We ran PET-OMAD-S (machine-learned potential) on monoclinic PdPtAs4 (P2_1/c, monoclinic) and found that its volume is 17.9 Å³/atom.